the aqueous cleavage of the Si-N bond of SiH3-NHSiH3 (a cluster model of hydrogen-rich nitride or polysilazane) by F⁻ (3 additional explicit H₂O, etchant at 1 mol L⁻¹, associative reaction path) was studied in PBE0-D3(BJ)/SMD//B3LYP-D4 (remark: this method missed its lab check), where its free energy of the pre-reaction complex with respect to the isolated reactants at 25 °C equals 22.1 kJ/mol, its ΔG_TS1 relative to the sum of the isolated reactants (Si–F bond making, T = 25 °C) equals 46.2 kJ/mol, its Gibbs free energy at 25 °C of adduct intermediate Int1 referenced to the infinitely separated reactants equals 42.9 kJ/mol, its Gibbs free energy of the second transition state (H transfer) relative to the separated reactants at 25 °C equals 58.8 kJ/mol, its Gibbs free energy change from the separated reactants to the second intermediate, an adduct, at 25 °C equals 49.6 kJ/mol and its G_rel of the product complex (25 °C, reference: infinitely separated reactants) equals 16.8 kJ/mol.
Within ωB97M-V/SMD//B3LYP-D4, the splitting by OH⁻ dissolved in water of the Si-Si bond between adjacent SiH2 units of the ring SiH2(SiH2)3 (a cluster standing in for amorphous silicon) (with 3 extra water molecules treated explicitly, 1 mol L⁻¹ etchant, direct pathway involving no adduct) (remark: this method missed its lab check) is found to have a free energy of the pre-reaction complex with respect to the isolated reactants at 25 °C of 30.7 kJ/mol, a free energy of activation for step 1 (Si-Si bond rupture with Si-O bond formation) relative to the separate reactants at 25 °C of 52.8 kJ/mol, a Gibbs energy with respect to the infinitely separated reactants of the intermediate with the bond cleaved and a new group attached to the centre at 25 °C of -26.1 kJ/mol, a Gibbs free energy of the second transition state (H transfer) relative to the separated reactants at 25 °C of -8.2 kJ/mol and a G_rel of the product complex (25 °C, reference: infinitely separated reactants) of -122.7 kJ/mol.
Within ωB97M-V/C-PCM//B3LYP-D4, the aqueous cleavage of the Si-O bond of SiF3-OB(OH)3⁻ (a cluster model of borosilicate glass) by water (helped by H3PO4) (3 additional explicit H₂O, etchant at 1 mol L⁻¹, associative reaction path) (remark: this method missed its lab check) is found to have a free energy of the pre-reaction complex with respect to the isolated reactants at 25 °C of -7.9 kJ/mol, a ΔG_TS1 relative to the sum of the isolated reactants (Si–O bond making, T = 25 °C) of 13.0 kJ/mol, a Gibbs free energy at 25 °C of adduct intermediate Int1 referenced to the infinitely separated reactants of 3.6 kJ/mol, a Gibbs free energy of the second transition state (H transfer) relative to the separated reactants at 25 °C of 20.9 kJ/mol, a Gibbs free energy change from the separated reactants to the second intermediate, an adduct, at 25 °C of -5.1 kJ/mol and a Gibbs free energy of TS3 (H transfer) relative to the separated reactants at 25 °C of 9.3 kJ/mol.
Within r²SCAN-D4/SMD//B3LYP-D4, the aqueous reaction of water with the Nb2O5 model cluster NbO(OH)2-ONbO(OH)2 that breaks the Nb–O bond (extra explicit H2O: 3, medium: pure water, reaction: hydrolysis) (remark: this method missed its lab check; includes the metal's uptake of water; the metal may hold too few waters; forms with a further bridge, which can be much lower, were left out) is found to have a free energy of the pre-reaction complex with respect to the isolated reactants at 25 °C of -20.7 kJ/mol, a Gibbs free energy of activation for Nb–O bond cleavage at 25 °C relative to the separated reactants of 25.8 kJ/mol and a G_rel of the product complex (25 °C, reference: infinitely separated reactants) of 13.0 kJ/mol.
the aqueous-phase reaction in which peroxyacetic acid oxidizes the Si–H bond of the silicon model cluster Si(SiH3)2F–H (extra explicit H2O: 3, etchant: 1 mol/L, reaction type: multistep oxidation) was studied in ωB97M-V/C-PCM//B3LYP-D4 (remark: this method missed its lab check), where its free energy of the pre-reaction complex with respect to the isolated reactants at 25 °C equals 26.4 kJ/mol, its ΔG(separated reactants → TS1) for Si-O formation with 2 H transfers at 25 °C equals 52.2 kJ/mol, its Gibbs free energy of the intermediate (adduct) relative to the separated reactants at 25 °C equals 52.1 kJ/mol, its Gibbs free energy change from the separate reactants to transition state 2 (O–H bond formation, Si–H and O–O bond rupture, H transfer) at 25 °C equals 103.3 kJ/mol and its G_rel of the product complex (25 °C, reference: infinitely separated reactants) equals -412.5 kJ/mol.
Within LC-ωPBE-D3(BJ)/SMD//B3LYP-D4, the aqueous cleavage of the Si-C bond of Si(OH)2F-CH2SiH3 (a cluster model of SiC or SiCO) by HF (3 further explicit waters, etchant at 1 mol/L, direct path with no adduct) (remark: this method missed its lab check) is found to have a free energy of the pre-reaction complex with respect to the isolated reactants at 25 °C of 19.7 kJ/mol, a Gibbs energy of the transition state relative to the separated reactants (Si-F forms, Si-C breaks and 3 H transfers, 25 °C) of 155.8 kJ/mol and a G_rel of the product complex (25 °C, reference: infinitely separated reactants) of -64.1 kJ/mol.
Within LC-ωPBE-D3(BJ)/SMD//B3LYP-D4, the aqueous cleavage of the Si-H bond of Si(SiH3)3-H (a cluster model of silicon) by HO2⁻ (keeping its O-O bond) (3 additional explicit H₂O, etchant at 1 mol L⁻¹, associative reaction path) (remark: this method missed its lab check) is found to have a free energy of the pre-reaction complex with respect to the isolated reactants at 25 °C of 27.2 kJ/mol, a ΔG_TS1 relative to the sum of the isolated reactants (Si–O bond making, T = 25 °C) of 42.1 kJ/mol, a Gibbs free energy of the intermediate (adduct) relative to the separated reactants at 25 °C of 32.2 kJ/mol, a ΔG(separated reactants → TS2) for Si–H bond cleavage with transfer of H at 25 °C of 88.7 kJ/mol and a G_rel of the product complex (25 °C, reference: infinitely separated reactants) of -15.0 kJ/mol.
Within PBE0-D3(BJ)/SMD//B3LYP-D4, the aqueous cleavage of the Si-O bond of Si(OH)-O at a corner of the cube Si8O12, whose other corners bear H (a cluster model of SiO2) by HF (3 additional explicit H₂O, etchant at 1 mol L⁻¹, associative reaction path) (remark: this method missed its lab check) is found to have a free energy of the pre-reaction complex with respect to the isolated reactants at 25 °C of 16.4 kJ/mol, a Gibbs free energy of the intermediate (adduct) relative to the separated reactants at 25 °C of 33.2 kJ/mol, a ΔG_TS2 (Si-O breaking + H transfer, T = 25 °C, relative to the free reactants) of 62.5 kJ/mol and a G_rel of the product complex (25 °C, reference: infinitely separated reactants) of 10.1 kJ/mol.